Relaxed structures from a DFT study of interstitial Zn at the As core of the Lomer edge dislocation in GaAs (F-43m)

They can include metastable forms and reference structures, such as a clean host or a free molecule. Learned potentials proposed many of the starting structures, and made any amorphous part.

The defect in the dipole's cell (As280Ga280Zn), relaxed in r2SCAN:
561
Lattice="19.9079 -20.1493 -2.0116 19.9108 20.1493 1.9971 0 0 16.0337" pbc="T T T"
Ga 19.962 -18.002 -0.001
As 22.051 -16.564 -0.006
As 18.092 -16.499 -0.003
Ga 24.43 -12.287 -0.008
Ga 20.442 -12.248 -0.006
Ga 16.544 -12.142 -0.003
Ga 12.629 -11.981 -0.003
As 26.508 -10.89 -0.008
As 18.531 -10.756 -0.005
As 22.453 -10.812 -0.007
As 10.614 -10.677 -0.003
As 14.636 -10.681 -0.004
Ga 8.633 -6.678 -0.001
Ga 12.596 -6.677 -0.003
Ga 16.494 -6.567 -0.004
Ga 20.362 -6.479 -0.006
Ga 24.369 -6.478 -0.007
Ga 28.449 -6.405 -0.008
Ga 32.599 -6.405 -0.009
As 10.614 -5.364 -0.002
As 6.727 -5.227 -0.001
As 14.501 -5.226 -0.003
As 18.35 -5.039 -0.005
As 22.312 -5.03 -0.006
As 26.345 -4.984 -0.007
As 34.703 -4.984 -0.009
As 30.523 -4.89 -0.016
Ga 30.529 -1.348 0.034
Ga 9.398 -1.24 -0.002
Ga 11.831 -1.241 -0.002
Ga 5.559 -0.824 0
Ga 15.67 -0.824 -0.004
Ga 1.554 -0.745 0.001
Ga 19.675 -0.745 -0.005
Ga 23.688 -0.708 -0.005
Ga 37.362 -0.707 -0.01
Ga 27.669 -0.6 -0.002
Ga 33.384 -0.598 -0.004
As 19.567 -19.402 2.001
Ga 18.3 -15.087 2.004
Ga 22.262 -15.14 1.999
As 20.335 -13.668 2
As 24.348 -13.737 1.998
As 16.478 -13.519 2.002
Ga 18.528 -9.362 2
Ga 22.453 -9.367 1.998
Ga 26.496 -9.401 1.995
Ga 10.614 -9.334 2.002
Ga 14.624 -9.335 2
As 8.606 -8.02 2.003
As 12.622 -8.019 2.001
As 16.575 -7.936 2
As 20.468 -7.902 1.999
As 24.461 -7.932 2
As 28.504 -7.889 2
Ga 10.614 -4.032 2.002
Ga 6.846 -3.866 2.003
Ga 14.383 -3.866 2.002
Ga 18.152 -3.628 1.999
Ga 22.115 -3.601 2
Ga 26.183 -3.537 2.002
Ga 34.866 -3.537 2
As 8.791 -2.514 2.002
As 12.438 -2.515 2.002
As 5.124 -2.215 2.005
As 16.105 -2.214 2
As 20.037 -2.148 1.999
As 24.037 -2.115 2
As 37.011 -2.115 1.995
As 28.176 -2.019 2.014
As 32.871 -2.018 2.012
Ga 8.185 1.909 2.004
Ga 13.045 1.909 2.001
Ga 4.06 2.098 2.006
Ga 17.17 2.098 2
Ga 21.177 2.147 2.002
Ga 25.101 2.227 2.021
Ga 35.95 2.229 2.017
Ga 28.785 2.68 2.033
Ga 32.266 2.682 2.031
As 10.615 3.106 2.003
As 6.243 3.467 2.004
As 14.987 3.466 2.001
As 19.088 3.585 2
As 23.047 3.648 2.001
As 26.763 3.933 2
As 34.288 3.935 1.997
As 30.525 4.27 1.995
Ga 8.599 7.714 2.002
Ga 12.633 7.714 2.001
Ga 16.709 7.862 2
Ga 20.699 7.901 1.999
Ga 24.595 8.006 1.998
Ga 28.51 8.167 1.996
As 10.616 9.237 2.002
As 14.632 9.259 2.001
As 18.686 9.336 2
As 22.609 9.393 1.997
As 26.503 9.467 1.996
Ga 24.645 13.582 1.997
Ga 16.772 13.671 2.002
Ga 20.777 13.67 1.999
As 18.828 15.119 2
As 22.789 15.109 1.998
Ga 30.523 -3.481 2.053
Ga 19.958 -18.001 4.005
As 22.05 -16.564 4.003
As 18.084 -16.505 4.005
Ga 24.434 -12.283 4.002
Ga 20.443 -12.246 4.004
Ga 16.545 -12.141 4.006
Ga 12.629 -11.98 4.006
As 26.511 -10.884 4.004
As 18.532 -10.755 4.004
As 22.455 -10.811 4.003
As 10.614 -10.676 4.006
As 14.636 -10.681 4.005
Ga 8.633 -6.678 4.007
Ga 12.596 -6.677 4.005
Ga 16.495 -6.567 4.005
Ga 20.365 -6.477 4.003
Ga 24.381 -6.465 4.002
Ga 28.487 -6.379 3.995
Ga 32.561 -6.379 3.994
As 10.614 -5.364 4.006
As 6.727 -5.227 4.007
As 14.501 -5.227 4.006
As 18.351 -5.039 4.004
As 22.314 -5.029 4.004
As 26.359 -4.975 4.01
As 34.689 -4.975 4.008
Ga 9.398 -1.24 4.007
Ga 11.831 -1.241 4.007
Ga 5.558 -0.824 4.009
Ga 15.67 -0.823 4.005
Ga 1.551 -0.743 4.011
Ga 19.679 -0.742 4.005
Ga 23.708 -0.696 4.009
Ga 37.341 -0.696 4.004
Ga 27.772 -0.619 4.04
Ga 33.277 -0.619 4.038
As 7.752 0.529 4.008
As 13.476 0.529 4.005
As 3.684 0.695 4.01
As 17.545 0.695 4.003
As 21.571 0.747 4.004
As 25.594 0.83 4.006
As 35.456 0.832 4.001
As 29.279 1.324 4.011
As 31.772 1.326 4.01
Ga 10.615 4.633 4.007
Ga 6.404 4.91 4.009
Ga 14.826 4.909 4.005
Ga 18.877 5.009 4.005
Ga 22.839 5.061 4.008
Ga 26.676 5.306 4.007
Ga 34.374 5.307 4.004
Ga 30.526 5.573 4.003
As 8.582 6.213 4.008
As 12.649 6.213 4.007
As 16.79 6.411 4.006
As 20.804 6.48 4.004
As 24.661 6.63 4.002
As 28.515 6.833 4
As 32.535 6.834 3.998
Ga 10.616 10.742 4.005
Ga 14.644 10.748 4.004
Ga 18.687 10.781 4.005
Ga 22.612 10.787 4.002
Ga 26.515 10.813 4.001
As 16.678 12.217 4.008
As 20.672 12.247 4.003
As 24.564 12.213 4.001
As 12.636 12.261 4.01
Ga 19.026 16.549 4.006
Ga 22.988 16.521 4.003
As 21.103 18.002 4.003
As 30.524 -4.88 4.064
As 19.563 -19.403 6.007
Ga 18.298 -15.09 6.007
Ga 22.262 -15.14 6.006
As 20.334 -13.67 6.007
As 24.348 -13.737 6.005
As 16.476 -13.52 6.009
Ga 18.53 -9.361 6.008
Ga 22.457 -9.363 6.006
Ga 26.506 -9.388 6.007
Ga 30.524 -9.393 6.004
Ga 10.614 -9.333 6.01
Ga 14.625 -9.335 6.009
As 8.605 -8.019 6.011
As 12.622 -8.018 6.01
As 16.576 -7.935 6.009
As 20.469 -7.9 6.007
As 24.465 -7.927 6.006
As 28.511 -7.87 6.01
Ga 10.614 -4.031 6.011
Ga 6.846 -3.866 6.011
Ga 14.384 -3.865 6.01
Ga 18.152 -3.626 6.007
Ga 22.118 -3.594 6.007
Ga 26.221 -3.493 6.006
Ga 34.828 -3.492 6.004
Zn 30.523 -3.337 6.015
As 8.791 -2.514 6.011
As 12.438 -2.515 6.011
As 5.124 -2.215 6.013
As 16.105 -2.215 6.008
As 20.037 -2.148 6.007
As 24.041 -2.119 6.006
As 37.008 -2.118 6.001
As 28.211 -2.023 6.004
As 32.838 -2.022 6.001
Ga 8.185 1.909 6.013
Ga 13.045 1.91 6.009
Ga 4.059 2.098 6.015
Ga 17.171 2.099 6.008
Ga 21.181 2.148 6.008
Ga 25.113 2.214 6.013
Ga 35.938 2.215 6.007
Ga 28.793 2.674 6.011
Ga 32.258 2.675 6.01
As 10.615 3.107 6.011
As 6.243 3.467 6.013
As 14.987 3.467 6.01
As 19.089 3.585 6.008
As 23.055 3.643 6.008
As 26.769 3.927 6.006
As 34.282 3.929 6.004
As 30.525 4.272 6.004
Ga 8.601 7.72 6.012
Ga 12.631 7.72 6.01
Ga 16.706 7.866 6.01
Ga 20.697 7.903 6.008
Ga 24.594 8.007 6.007
Ga 28.511 8.168 6.005
As 10.616 9.244 6.013
As 14.628 9.265 6.013
As 18.684 9.338 6.01
As 22.608 9.394 6.006
As 26.503 9.467 6.005
Ga 24.645 13.582 6.005
Ga 16.759 13.684 6.011
Ga 20.775 13.672 6.008
As 18.826 15.12 6.01
As 22.788 15.109 6.007
Ga 19.957 -18.002 8.009
As 22.049 -16.565 8.01
As 18.083 -16.506 8.01
Ga 24.433 -12.283 8.009
Ga 20.443 -12.246 8.01
Ga 16.545 -12.142 8.011
Ga 12.629 -11.98 8.013
As 26.51 -10.885 8.008
As 18.531 -10.755 8.012
As 22.455 -10.81 8.009
As 10.614 -10.676 8.015
As 14.636 -10.681 8.013
Ga 8.632 -6.677 8.016
Ga 12.596 -6.676 8.014
Ga 16.495 -6.566 8.013
Ga 20.366 -6.476 8.011
Ga 24.385 -6.462 8.008
Ga 28.499 -6.361 8.019
Ga 32.55 -6.361 8.017
As 10.614 -5.364 8.015
As 6.727 -5.227 8.016
As 14.502 -5.227 8.014
As 18.352 -5.039 8.011
As 22.316 -5.028 8.009
As 26.361 -4.974 8.001
As 34.687 -4.973 7.999
As 30.524 -4.848 7.983
Ga 9.398 -1.24 8.014
Ga 11.831 -1.24 8.015
Ga 5.557 -0.824 8.017
Ga 15.672 -0.823 8.012
Ga 1.548 -0.742 8.018
Ga 19.682 -0.742 8.011
Ga 23.716 -0.697 8.007
Ga 37.333 -0.696 8.002
Ga 27.789 -0.631 7.982
Ga 33.26 -0.63 7.98
As 7.752 0.529 8.016
As 13.477 0.529 8.013
As 3.682 0.695 8.018
As 17.547 0.695 8.011
As 21.575 0.746 8.01
As 25.606 0.825 8.012
As 35.445 0.826 8.007
As 29.279 1.326 8.007
As 31.771 1.328 8.006
Ga 10.615 4.634 8.015
Ga 6.405 4.911 8.017
Ga 14.826 4.91 8.013
Ga 18.878 5.009 8.012
Ga 22.842 5.058 8.011
Ga 26.678 5.303 8.008
Ga 34.373 5.304 8.006
Ga 30.526 5.574 8.007
As 8.582 6.214 8.016
As 12.649 6.214 8.015
As 16.791 6.412 8.013
As 20.806 6.479 8.012
As 24.663 6.628 8.009
As 28.515 6.833 8.008
As 32.535 6.834 8.007
Ga 14.634 10.761 8.016
Ga 18.683 10.785 8.013
Ga 22.61 10.789 8.01
Ga 26.515 10.813 8.009
As 16.675 12.222 8.014
As 20.67 12.249 8.012
As 24.564 12.214 8.01
As 12.629 12.28 8.02
Ga 22.987 16.523 8.011
Ga 19.022 16.555 8.013
As 21.102 18.001 8.011
As 19.561 -19.404 10.013
Ga 18.3 -15.088 10.011
Ga 22.261 -15.141 10.013
As 20.334 -13.669 10.013
As 24.348 -13.738 10.013
As 16.478 -13.519 10.016
Ga 18.529 -9.362 10.016
Ga 22.455 -9.365 10.013
Ga 26.499 -9.398 10.013
Ga 10.614 -9.334 10.019
Ga 14.625 -9.335 10.017
As 8.605 -8.019 10.02
As 12.622 -8.018 10.018
As 16.576 -7.935 10.017
As 20.468 -7.901 10.015
As 24.463 -7.929 10.01
As 28.504 -7.885 10.008
Ga 10.614 -4.031 10.019
Ga 6.845 -3.866 10.019
Ga 14.384 -3.865 10.018
Ga 18.156 -3.626 10.015
Ga 22.125 -3.597 10.012
Ga 26.219 -3.521 10.002
Ga 34.83 -3.521 10
Ga 30.524 -3.396 9.984
As 8.79 -2.514 10.018
As 12.438 -2.515 10.019
As 5.122 -2.216 10.021
As 16.107 -2.215 10.016
As 20.043 -2.149 10.014
As 24.052 -2.119 10.011
As 36.996 -2.118 10.006
As 28.217 -2.026 10
As 32.831 -2.025 9.998
Ga 8.185 1.909 10.02
Ga 13.045 1.909 10.017
Ga 4.059 2.098 10.022
Ga 17.172 2.098 10.015
Ga 21.182 2.147 10.013
Ga 25.114 2.213 10.007
Ga 35.937 2.214 10.001
Ga 28.791 2.675 9.999
Ga 32.26 2.676 9.998
As 10.615 3.107 10.019
As 6.243 3.467 10.02
As 14.987 3.467 10.017
As 19.09 3.584 10.016
As 23.056 3.642 10.014
As 26.768 3.928 10.011
As 34.282 3.929 10.009
As 30.525 4.271 10.01
Ga 8.601 7.721 10.02
Ga 12.63 7.72 10.019
Ga 16.706 7.866 10.016
Ga 20.697 7.903 10.014
Ga 24.594 8.007 10.012
Ga 28.511 8.168 10.012
As 10.616 9.245 10.018
As 14.629 9.264 10.017
As 18.684 9.338 10.016
As 22.608 9.394 10.014
As 26.503 9.467 10.014
Ga 24.644 13.583 10.014
Ga 16.755 13.687 10.016
Ga 20.773 13.673 10.016
As 18.824 15.121 10.015
As 22.787 15.109 10.015
Ga 19.959 -18.003 12.015
As 22.049 -16.565 12.017
As 18.088 -16.503 12.016
Ga 24.43 -12.287 12.018
Ga 20.442 -12.247 12.018
Ga 16.544 -12.142 12.02
Ga 12.629 -11.981 12.022
As 26.508 -10.89 12.016
As 18.531 -10.756 12.02
As 22.454 -10.812 12.017
As 10.614 -10.676 12.023
As 14.636 -10.681 12.021
Ga 8.633 -6.677 12.024
Ga 12.596 -6.676 12.022
Ga 16.495 -6.566 12.021
Ga 20.364 -6.478 12.018
Ga 24.373 -6.473 12.015
Ga 28.457 -6.396 12.011
Ga 32.591 -6.396 12.01
As 10.614 -5.364 12.023
As 6.727 -5.226 12.024
As 14.501 -5.226 12.022
As 18.351 -5.039 12.019
As 22.313 -5.029 12.017
As 26.351 -4.979 12.011
As 34.697 -4.978 12.009
As 30.524 -4.883 11.993
Ga 9.398 -1.24 12.022
Ga 11.832 -1.24 12.023
Ga 5.556 -0.824 12.025
Ga 15.672 -0.823 12.02
Ga 1.547 -0.744 12.024
Ga 19.683 -0.744 12.018
Ga 23.715 -0.7 12.01
Ga 37.334 -0.699 12.006
Ga 27.796 -0.621 11.993
Ga 33.252 -0.62 11.991
As 7.751 0.528 12.024
As 13.478 0.529 12.021
As 3.681 0.694 12.026
As 17.548 0.694 12.019
As 21.576 0.745 12.017
As 25.606 0.822 12.01
As 35.444 0.824 12.004
As 29.28 1.332 12.004
As 31.77 1.333 12.003
Ga 10.615 4.633 12.023
Ga 6.404 4.91 12.024
Ga 14.827 4.909 12.021
Ga 18.878 5.008 12.019
Ga 22.841 5.06 12.015
Ga 26.677 5.306 12.011
Ga 34.373 5.307 12.008
Ga 30.526 5.573 12.012
As 8.582 6.213 12.023
As 12.649 6.213 12.022
As 16.791 6.411 12.02
As 20.805 6.479 12.019
As 24.662 6.629 12.017
As 28.516 6.833 12.017
As 32.534 6.834 12.015
Ga 10.616 10.747 12.025
Ga 14.641 10.751 12.023
Ga 18.685 10.783 12.02
Ga 22.611 10.788 12.018
Ga 26.515 10.813 12.018
As 16.677 12.22 12.019
As 20.671 12.248 12.019
As 24.564 12.213 12.018
As 12.635 12.265 12.018
Ga 22.984 16.522 12.019
Ga 19.015 16.553 12.018
As 21.097 18 12.018
As 19.572 -19.4 14.024
Ga 18.298 -15.089 14.023
Ga 22.26 -15.143 14.023
As 20.333 -13.67 14.022
As 24.346 -13.74 14.022
As 16.476 -13.52 14.025
Ga 18.528 -9.362 14.024
Ga 22.452 -9.369 14.021
Ga 26.494 -9.403 14.02
Ga 10.614 -9.334 14.027
Ga 14.624 -9.335 14.025
As 8.606 -8.019 14.028
As 12.622 -8.018 14.026
As 16.576 -7.935 14.025
As 20.468 -7.902 14.023
As 24.46 -7.933 14.02
As 28.506 -7.887 14.017
Ga 10.614 -4.032 14.027
Ga 6.846 -3.866 14.028
Ga 14.384 -3.866 14.026
Ga 18.153 -3.628 14.024
Ga 22.115 -3.602 14.022
Ga 26.182 -3.539 14.02
Ga 34.866 -3.538 14.019
Ga 30.522 -3.422 13.991
As 8.791 -2.513 14.027
As 12.438 -2.515 14.027
As 5.124 -2.215 14.03
As 16.105 -2.214 14.025
As 20.039 -2.148 14.024
As 24.039 -2.115 14.021
As 37.009 -2.115 14.016
As 28.177 -2.02 14.011
As 32.869 -2.019 14.011
Ga 8.185 1.908 14.028
Ga 13.045 1.909 14.025
Ga 4.059 2.097 14.03
Ga 17.172 2.097 14.023
Ga 21.18 2.146 14.019
Ga 25.107 2.222 13.999
Ga 35.944 2.224 13.993
Ga 28.785 2.681 13.991
Ga 32.266 2.682 13.989
As 10.615 3.106 14.027
As 6.242 3.466 14.028
As 14.988 3.466 14.025
As 19.09 3.584 14.023
As 23.051 3.645 14.02
As 26.763 3.933 14.018
As 34.287 3.935 14.015
As 30.525 4.269 14.021
Ga 8.599 7.715 14.028
Ga 12.632 7.715 14.027
Ga 16.709 7.862 14.025
Ga 20.698 7.901 14.023
Ga 24.595 8.006 14.021
Ga 28.511 8.168 14.021
As 10.616 9.238 14.026
As 14.631 9.259 14.025
As 18.686 9.336 14.024
As 22.609 9.393 14.022
As 26.503 9.467 14.022
Ga 24.645 13.583 14.022
Ga 16.767 13.676 14.024
Ga 20.776 13.671 14.023
As 18.826 15.12 14.023
As 22.788 15.11 14.023
As 7.752 0.529 16.033
As 13.477 0.529 16.03
As 3.684 0.695 16.035
As 17.544 0.695 16.028
As 21.566 0.749 16.028
As 25.549 0.853 16.028
As 35.503 0.856 16.023
As 29.256 1.362 16.028
As 31.796 1.365 16.026
Ga 10.615 4.631 16.031
Ga 6.403 4.908 16.033
Ga 14.828 4.908 16.03
Ga 18.879 5.007 16.028
Ga 22.842 5.059 16.027
Ga 26.678 5.304 16.026
Ga 34.373 5.305 16.024
Ga 30.526 5.572 16.025
As 8.581 6.21 16.032
As 12.65 6.21 16.031
As 16.793 6.409 16.029
As 20.806 6.479 16.027
As 24.663 6.628 16.026
As 28.516 6.832 16.025
As 32.534 6.833 16.023
Ga 10.616 10.738 16.032
Ga 14.646 10.746 16.03
Ga 18.688 10.779 16.029
Ga 22.612 10.787 16.027
Ga 26.515 10.813 16.026
As 16.679 12.216 16.028
As 20.671 12.247 16.028
As 24.564 12.214 16.026
As 12.634 12.262 16.028
Ga 19.025 16.548 16.028
Ga 22.987 16.521 16.027
As 21.101 18.001 16.027
